{"compound": "MgHg2S3", "space_group": "Imm2", "method": "DFT (LDA)", "average volume per atom [Å³ per atom]": 23.9}
{"compound": "KInS₂", "space_group": "P3m1", "method": "DFT-PBEsol", "remark": "without LO-TO splitting", "maximum zone-center phonon frequency (no LO-TO splitting) [cm^-1]": 286}
{"compound": "CsKGeCl6", "space_group": "F-43m", "method": "MACE-MPA-0 (machine-learned potential)", "K0 [GPa]": 9}
{"compound": "TaNbS2", "space_group": "P-31m", "method": "DFT (r2SCAN)", "calculated Eg [eV]": 0.00}
{"compound": "HfAu₅Al₄", "space_group": "P4/mmm", "method": "r2SCAN+SOC", "formation energy per atom [eV atom⁻¹]": -0.36}
{"compound": "BaCaLi2P2", "space_group": "P-3m1", "method": "DFT (LDA)", "calculated Eg [eV]": 0.60}
{"compound": "Y5LuN6", "space_group": "C2/m", "method": "DFT-PBEsol", "Hill-averaged shear modulus GH [GPa]": 132.3, "Hill-averaged Young's modulus [GPa]": 316.5, "polycrystalline Poisson's ratio ν (Hill average)": 0.196, "isotropic aggregate VP [km s⁻¹]": 7.118, "transverse acoustic velocity vT in polycrystalline form [km s⁻¹]": 4.378, "θD from the mean sound velocity [K]": 595.4}
{"compound": "Rb₂TiBr₄I₂", "space_group": "C2/m", "method": "PBEsol+SOC", "calculated Eg [eV]": 0.93}